Calculated properties

PS3Y4 (Pm-3m) by DFT-LDA (remark: doubtful) → energy relative to the composition-weighted average of YS and YP in their Fm-3m forms -40.86 meV atom⁻¹